InAl2P2As (Imm2) by PBEsol → mean atomic volume 22.7 Å^3/atom
CN$_{6}$O (Pnma, no. 62), under an applied pressure of 8 GPa by B3LYP → calculated minimum direct energy gap 4.842 eV
delafossite CuAlO2 (R-3m) by PET-OMat-S (machine-learned potential) → frequency of the lowest Γ-point optical mode (negative values denote imaginary frequencies) 145.6 cm-1, lattice thermal conductivity (κ$_{xx}$ + κ$_{yy}$ + κ$_{zz}$)/3 at room temperature 48.51 W/m·K, phonon thermal conductivity perpendicular to the c-axis at room temperature 42.44 W/m·K, c-axis lattice thermal conductivity at room temperature 60.64 W/m·K, isotopically pure lattice thermal conductivity κ$_{pure}$ at room temperature, averaged over x, y and z 49.12 W/m·K [experiment: thermal conductivity = 3.5 W/(m K) (delafossite, 298 K), thermal conductivity = 3.5 W/(m K) (delafossite, 298 K, bulk material)]
Ag$_{3}$CuSe$_{6}$Si$_{2}$ (P1, no. 1), under an applied pressure of 1 GPa by PET-MAD-S 1.6 (machine-learned potential) → frequency of the lowest Γ-point optical mode (negative values denote imaginary frequencies) 22.34 cm-1